Computed values

Task: estimate the HSE06 ΔSCF result for an O atom (bonded to 1 Si at 1.62 Å and 1 Hf at 1.98 Å with an angle of 139°; bonded to the added Hf; 2.4 Å into the amorphous SiO2 from the interface) at interstitial Hf (charge 0; 1.1 Å into the amorphous SiO2 from the interface) in a stack of m-phase HfO2(001) on an amorphous SiO2 layer (remark: atoms' shifts narrowly missed their lab check; one small model of the interface; includes a wider rearrangement of the stack; atoms move off their sites).
Answer: O 1s core-level shift relative to the same atom in the defect-free structure -1.58 eV

Q: What does LAK ΔSCF on r2SCAN geometries give for an O atom (bonded to 3 Hf at 2.07 to 2.27 Å; 2.3 Å from the defect's centre; 4.7 Å into the monoclinic HfO2(010) from the electrode's outer plane) at an O vacancy (4.3 Å into the monoclinic HfO2(010) from the electrode's outer plane) in a stack of monoclinic HfO2(010) between TiN(001) electrodes with 3.7 more O per nm² (remark: atoms' shifts narrowly missed their lab check; one small model of the interface; includes a wider rearrangement of the stack)?
A: The O 1s core-level shift relative to the same atom in the defect-free structure is -0.04 eV.

Task: estimate the HSE06 ΔSCF on r2SCAN geometries result for a substitutional selenium impurity at the oxygen site in baddeleyite-type hafnia (charge 0, on the O site with 3 Hf at 2.04 to 2.14 Å, atom: O with 4 Hf at 2.06 to 2.26 Å, 4.3 Å from the defect) (remark: such values missed their lab check).
Answer: ΔE_B(O 1s) relative to the same site in the perfect lattice 0.35 eV and O 1s core-level shift with respect to the site-averaged pristine bulk value 0.61 eV

Task: estimate the LAK ΔSCF on r2SCAN geometries result for an O atom (neighbours Zn at 2.03 Å (which has 4 O), In at 2.05 Å (4 O), In at 2.10 Å (5 O); 2.81 Å from the defect) at an O vacancy holding one H (charge +1; as H on metal; the missing O was bonded to 3 In and 1 Ga; nearest metals Ga at 1.9 Å, In at 2.3 Å, In at 2.4 Å, In at 2.5 Å and In at 3.0 Å) in underdense amorphous InGaZnO4 of density 5.53 g/cm³ (remark: not checked against measurements; a learned potential made the glass; without the cell's charged background, about 0.2 eV higher per unit of positive charge).
Answer: O 1s binding energy relative to the average for oxygen in the defect-free film 0.29 eV

Task: estimate the LAK ΔSCF on r2SCAN geometries result for an O atom (neighbours Zn at 1.88 Å (which has 4 O), Zn at 1.99 Å (4 O), Zn at 2.03 Å (4 O), Zn at 2.09 Å (4 O); 3.8 Å from the defect) at an O vacancy (charge 0; the missing O was bonded to 2 Ga and 2 Zn; nearest metals Ga at 1.4 Å, Ga at 1.6 Å, Zn at 2.1 Å, Zn at 2.5 Å and Zn at 3.3 Å) in a-InGaZnO (In:Ga:Zn = 1:3:6) (remark: not checked against measurements; a learned potential made the glass).
Answer: O 1s binding energy relative to the average for oxygen in the defect-free film -0.33 eV

Q: What does HSE06 ΔSCF on r2SCAN geometries give for an O atom (of a hydroxyl; neighbours Ga at 1.91 Å (which has 4 O), Zn at 2.06 Å (3 O), Zn at 2.46 Å (5 O); H at 0.983 Å; 0.98 Å from the defect) at interstitial H (charge -1; as a hydroxyl; nearest metals Ga at 2.4 Å, Zn at 2.5 Å, Zn at 2.6 Å, Ga at 2.8 Å and Ga at 3.0 Å) in a-InGaZnO (In:Ga:Zn = 1:1:4) (remark: a learned potential made the glass; it may ionize in a larger cell; metals trap two of the electrons, and in HSE06 such forms are almost never as stable as charge +1; without the cell's charged background, about 0.2 eV higher per unit of positive charge)?
A: The O 1s binding energy relative to the average for oxygen in the defect-free film is 1.13 eV.

Q: What does PBEsol ΔSCF on r2SCAN geometries give for a substitutional aluminum impurity at the germanium site next to an oxygen vacancy in rutile germania (charge -1, atom: O with 1 Al at 1.86 Å and 2 Ge at 1.87 to 1.89 Å, 1.9 Å from the defect) (remark: such values missed their lab check)?
A: The O 1s binding energy shift with respect to the pristine bulk is -0.50 eV.

Task: estimate the r2SCAN ΔSCF on HSE06 geometries result for an O atom (bonded to 2 Si at 1.62 to 1.66 Å with an angle of 132°; 3.5 Å from the defect's centre; 1.2 Å into the amorphous SiO2 from the interface) at a Si dangling bond (backed by three Si, a model of the Pb1 centre) (charge -1; 0.5 Å into the Si from the interface) in a stack of atomistic model 4 of SiO2 on the (001) surface of silicon (remark: atoms' shifts narrowly missed their lab check; one small model of the interface).
Answer: O 1s core-level shift relative to the same atom in the defect-free structure -0.68 eV

Q: What does HSE06 ΔSCF on r2SCAN geometries give for an O atom (neighbours Ga at 1.77 Å (which has 4 O), Ga at 1.80 Å (4 O); 2.2 Å from the defect) at an O vacancy (charge +2; the missing O was bonded to 1 In and 2 Ga; nearest metals Ga at 2.0 Å, In at 2.4 Å, Ga at 2.5 Å, Ga at 3.4 Å and Ga at 3.7 Å) in amorphous indium-gallium oxide (1:5 In:Ga) (remark: not checked against measurements; a learned potential made the glass; the structure isn't a minimum in HSE06; includes a lasting rearrangement of the glass; without the cell's charged background, about 0.2 eV higher per unit of positive charge)?
A: The O 1s binding energy relative to the average for oxygen in the defect-free film is -0.68 eV.

Q: What does LAK ΔSCF on r2SCAN geometries give for an O atom (neighbours Zn at 1.99 Å (which has 4 O), In at 2.06 Å (5 O), In at 2.18 Å (6 O); 2.84 Å from the defect) at an O vacancy holding one H (charge -1; as H on metal; the missing O was bonded to 2 In and 2 Zn; nearest metals Zn at 1.5 Å, In at 2.1 Å, In at 2.2 Å, Zn at 2.4 Å and In at 3.4 Å) in a-InGaZnO (In:Ga:Zn = 2:1:1) (remark: not checked against measurements; a learned potential made the glass; it may ionize in a larger cell; metals trap two of the electrons, and in HSE06 such forms are almost never as stable as charge +1; without the cell's charged background, about 0.2 eV higher per unit of positive charge)?
A: The O 1s binding energy relative to the average for oxygen in the defect-free film is -0.89 eV.

Task: estimate the HSE06 ΔSCF result for an O atom (bonded to 2 Si at 1.61 to 1.69 Å with an angle of 134°; 3.5 Å from the defect's centre; 0.9 Å into the amorphous SiO2 from the Si/SiO2 interface at the channel's lower face) at a Si dangling bond (backed by three Si) (charge -1; 0.4 Å into the Si from the Si/SiO2 interface at the channel's lower face) in a stack of La-incorporated HfO2/SiO2 on Si(001) (remark: atoms' shifts narrowly missed their lab check; one small model of the interface).
Answer: O 1s core-level shift (CLS) referenced to the mean binding energy within the a-SiO2 on the channel's upper side in the absence of the defect -1.37 eV

Task: estimate the LAK ΔSCF on r2SCAN geometries result for an O atom (bonded to 3 W at 2.21 to 2.40 Å and 2 Hf at 2.29 to 2.36 Å; 1.5 Å into the monoclinic HfO2(010) from the electrode's outer plane) in a stack of W(110)/m-HfO2(010)/W(110) stack with 5.6 extra O atoms per nm² (remark: atoms' shifts narrowly missed their lab check; one small model of the interface; the shift's zero is unsure by a few tenths of an eV).
Answer: O 1s peak shift towards higher binding energy from the average position in monoclinic HfO2(010) at 3 to 5.5 Å from the metal surface 0.13 eV

Q: What does HSE06 ΔSCF give for an O atom (bonded to 2 Si at 1.61 to 1.63 Å with an angle of 144°; 5.6 Å into the amorphous SiO2 from the interface) in a stack of SiO2/Si3N4 interface (remark: atoms' shifts narrowly missed their lab check; one small model of the interface)?
A: The ΔE_B(O 1s) referenced to the average line position inside the a-SiO2 layer is -0.02 eV.

Task: estimate the RPBE ΔSCF on r2SCAN+rVV10 geometries result for an O atom (bonded to Si and Ti of the surface) of adsorbed atomic O on clean C54-TiSi2(001) slab (0.64 nm⁻² coverage) (remark: not checked against measurements; the thin slab distorts; the surface is metastable, as it has a lower form).
Answer: O 1s BE shift from O with 2 bonded H neighbors in H2O vapor (WF of the adsorbate-free surface added) -6.36 eV

Task: estimate the HSE06 ΔSCF result for an O atom (bonded to 2 Ge at 1.74 to 1.75 Å with an angle of 142°; 5.0 Å into the amorphous GeO2 from the interface) in a stack of atomistic model 2 of GeO2 on the (001) surface of germanium (remark: atoms' shifts narrowly missed their lab check; one small model of the interface).
Answer: ΔE_B(O 1s) referenced to the average line position inside the a-GeO2 layer -0.11 eV

Q: What does HSE06 ΔSCF on r2SCAN+rVV10 geometries give for an O atom (in O2S; bonded to S, and to Si of the surface; accepting an H bond from O) of reacted SO2 (inserted into a surface Si-O bond) on amorphous SiO2 with 4.1 OH per nm² (coverage 0.69 per nm²) (remark: not checked against measurements; one small patch, and a learned potential made the glass; the surface is metastable, as it has a lower form; other products may be lower)?
A: The ΔBE(O 1s) vs. O bonded to S in SO2(g) is -0.82 eV.

Q: What does r2SCAN ΔSCF give for a vacancy of La next to interstitial H in rhombohedral LaAlO3 in R-3c (charge -2, atom: O with 1 H at 0.97 Å, 2 Al at 1.99 Å and 3 La at 2.72 to 3.13 Å, 1.0 Å from the defect) (remark: such values missed their lab check)?
A: The O 1s binding energy shift with respect to the pristine bulk is 2.25 eV, the O 1s BE shift due to initial-state effects, relative to the perfect lattice is 1.43 eV and the final-state term of the O 1s CLS (referenced to the defect-free bulk) is 0.82 eV.

Q: What does HSE06 ΔSCF give for an O atom (bonded to 3 Al at 1.76 to 1.84 Å; 2.2 Å from the defect's centre; 3.6 Å into the amorphous Al2O3 from the interface) at an O vacancy (charge 0; 5.1 Å into the amorphous Al2O3 from the interface) in a stack of amorphous InGaZn4O7 capped with amorphous Al2O3 (remark: atoms' shifts narrowly missed their lab check; one small model of the interface)?
A: The O 1s core-level shift relative to the same atom in the defect-free structure is 0.19 eV.

Task: estimate the PBEsol ΔSCF on r2SCAN geometries result for a substitutional germanium impurity at the aluminum site next to a hydrogen interstitial defect in alpha-aluminum oxide (charge 0, atom: O with 3 Al at 1.83 to 1.95 Å and 1 Ge at 2.02 Å, 2.0 Å from the defect) (remark: such values missed their lab check).
Answer: O 1s binding energy shift with respect to the pristine bulk -0.54 eV

Q: What does r2SCAN ΔSCF on HSE06 geometries give for an O atom (bonded to 2 Ga at 1.78 to 1.93 Å and 1 Al at 1.92 Å; 2.7 Å from the defect's centre; 0.7 Å into the amorphous InGaZnO4 from the interface) at an O vacancy with added F (charge +1; 2.3 Å into the amorphous InGaZnO4 from the interface) in a stack of amorphous InGaZnO4 capped with amorphous Al2O3 (remark: atoms' shifts narrowly missed their lab check; one small model of the interface)?
A: The O 1s core-level shift relative to the same atom in the defect-free structure is 0.93 eV.

Task: estimate the r2SCAN ΔSCF result for an O atom (neighbours Ga at 1.95 Å (which has 3 O), Ga at 1.97 Å (5 O), Ga at 2.00 Å (4 O), Ga at 2.10 Å (5 O); 2.22 Å from the defect) at an O vacancy (charge 0; the missing O was bonded to 3 Ga; nearest metals Ga at 1.6 Å, Ga at 1.6 Å, Ga at 1.9 Å, Ga at 3.4 Å and Ga at 3.5 Å) in Ga2O3 (amorphous) (remark: not checked against measurements; a learned potential made the glass).
Answer: O 1s binding energy relative to the average for oxygen in the defect-free film 0.69 eV

Task: estimate the r2SCAN ΔSCF on HSE06 geometries result for an O atom (bonded to 2 Al at 1.79 to 1.80 Å, 1 Zn at 2.02 Å and 1 In at 2.41 Å; 3.2 Å from the defect's centre; 0.7 Å into the amorphous In3GaZn2O8 from the interface) at an O vacancy with added NH (charge +3; spin moment 1 μB; 1.0 Å into the amorphous In3GaZn2O8 from the interface) in a stack of amorphous In3GaZn2O8 capped with amorphous Al2O3 (remark: atoms' shifts narrowly missed their lab check; one small model of the interface; the mean of any spin-split line; includes a wider rearrangement of the stack; atoms move off their sites).
Answer: O 1s core-level shift relative to the same atom in the defect-free structure 1.63 eV

Q: What does HSE06 ΔSCF on r2SCAN geometries give for an O atom (neighbours Ga at 1.88 Å (which has 5 O), In at 2.03 Å (5 O), In at 2.15 Å (6 O); 2.77 Å from the defect) at interstitial H (charge -1; as H on metal; nearest metals Zn at 1.8 Å, In at 1.8 Å, In at 2.8 Å, Ga at 2.9 Å and In at 3.0 Å) in amorphous In-Ga-Zn oxide (In:Ga:Zn = 4:1:1) (remark: not checked against measurements; a learned potential made the glass; usually not the lowest form at this charge; without the cell's charged background, about 0.2 eV higher per unit of positive charge)?
A: The O 1s binding energy relative to the average for oxygen in the defect-free film is -0.05 eV.

Task: estimate the LAK ΔSCF on r2SCAN geometries result for an O atom (neighbours Ga at 1.83 Å (which has 4 O), Ga at 1.87 Å (4 O), In at 2.32 Å (6 O)) in a-InGaZnO (In:Ga:Zn = 2:2:1) (no defects, quench #1) (remark: not checked against measurements; a learned potential made the glass).
Answer: O 1s binding energy relative to the average for oxygen in the defect-free film 0.01 eV

Task: estimate the r2SCAN ΔSCF on r2SCAN+rVV10 geometries result for an O atom (bonded to C, and to Ir of the surface) of intact adsorbed acetone on clean Ir(111) (0.98 nm⁻² coverage) (remark: not checked against measurements).
Answer: core-level O 1s binding-energy shift (relative to O bonded to C in gaseous acetone, after adding the adsorbate-free surface's work function) -0.28 eV, initial-state part of the O 1s shift (relative to O bonded to C in gaseous acetone, after adding the adsorbate-free surface's work function) 3.15 eV and final-state (screening) part of the O 1s shift (relative to O bonded to C in gaseous acetone, after adding the adsorbate-free surface's work function) -3.43 eV

Task: estimate the PBEsol ΔSCF on r2SCAN+rVV10 geometries result for an O atom (bonded to H and C, and to Mo of the surface) of intact adsorbed EtCOOH on clean Mo(110) (0.89 nm⁻² coverage) (remark: not checked against measurements).
Answer: core-level O 1s binding-energy shift (relative to O bonded to H and C in gaseous EtCOOH, after adding the adsorbate-free surface's work function) -1.75 eV

Task: estimate the r2SCAN ΔSCF on HSE06 geometries result for an O atom (bonded to 3 Si at 1.75 to 1.83 Å; 4.5 Å from the defect's centre; 3.3 Å into the amorphous SiO2 from the interface at the Si face (0001) of 4H-SiC) at an O vacancy (charge +2; 5.4 Å into the amorphous SiO2 from the interface at the Si face (0001) of 4H-SiC) in a stack of nitrided SiO2 layer on the basal faces of 4H-SiC (remark: atoms' shifts narrowly missed their lab check; one small model of the interface; atoms move off their sites).
Answer: oxygen 1s binding energy minus its average over the interior of the amorphous SiO2 lacking the defect 2.73 eV

Q: What does HSE06 ΔSCF on r2SCAN geometries give for an O atom (neighbours Zn at 1.96 Å (which has 5 O), In at 2.11 Å (6 O), In at 2.13 Å (3 O); 3.06 Å from the defect) at an O vacancy holding one H (charge -1; as H on metal; the missing O was bonded to 3 In and 1 Zn; nearest metals In at 1.7 Å, In at 2.0 Å, In at 2.3 Å, In at 3.5 Å and In at 3.9 Å) in amorphous In-Ga-Zn oxide (In:Ga:Zn = 10:1:1) (remark: not checked against measurements; a learned potential made the glass; it may ionize in a larger cell; metals trap two of the electrons, and in HSE06 such forms are almost never as stable as charge +1; without the cell's charged background, about 0.2 eV higher per unit of positive charge)?
A: The O 1s binding energy relative to the average for oxygen in the defect-free film is -0.39 eV.

Task: estimate the HSE06 ΔSCF on r2SCAN geometries result for an O atom (neighbours Ga at 1.83 Å (which has 4 O), Ga at 1.94 Å (5 O), Ga at 2.00 Å (5 O)) in amorphous gallium-zinc oxide (1:1 Ga:Zn) (no defects, quench #1) (remark: not checked against measurements; a learned potential made the glass).
Answer: O 1s binding energy relative to the average for oxygen in the defect-free film -0.02 eV

Q: What does PBEsol ΔSCF on HSE06 geometries give for an O atom (bonded to 1 Si at 1.67 Å and 2 In at 2.09 to 2.24 Å; 2.7 Å from the defect's centre; 0.3 Å into the amorphous SiO2 from the interface) at an O vacancy with added 2 F (charge 0; 1.3 Å into the amorphous InGaZnO4 from the interface) in a stack of amorphous InGaZnO4 capped with amorphous SiO2 (remark: atoms' shifts narrowly missed their lab check; one small model of the interface; includes this model's interface dipole)?
A: The oxygen 1s binding energy minus its average over the interior of the amorphous InGaZnO4 lacking the defect is 1.42 eV, the initial-state O 1s CLS vs. the mean line of the defect-free a-InGaZnO4 interior is 0.75 eV and the O 1s final-state shift, referenced to the mean peak position in the interior of the pristine amorphous InGaZnO4 is 0.67 eV.

Task: estimate the PBEsol ΔSCF on r2SCAN+rVV10 geometries result for an O atom (in C3H6O2; bonded to H and C) of reacted EtCOOH (inserted into a surface Si-Si bond) on Si(100)-(2×1), with one Cl on each dimer atom (coverage 0.85 per nm²) (remark: not checked against measurements; other products may be lower).
Answer: core-level O 1s binding-energy shift (relative to O bonded to H and C in gaseous EtCOOH) -1.76 eV

Q: What does LAK ΔSCF on r2SCAN geometries give for an O atom (of a hydroxyl; neighbours Zn at 2.05 Å (which has 4 O), In at 2.10 Å (6 O), In at 2.54 Å (6 O); H at 0.971 Å; 0.97 Å from the defect) at interstitial H (charge +1; as a hydroxyl; nearest metals Zn at 2.2 Å, Zn at 2.5 Å, In at 2.6 Å, In at 2.7 Å and Ga at 2.9 Å) in a-InGaZnO (In:Ga:Zn = 5:1:6) (remark: a learned potential made the glass; without the cell's charged background, about 0.2 eV higher per unit of positive charge)?
A: The O 1s binding energy relative to the average for oxygen in the defect-free film is 2.01 eV.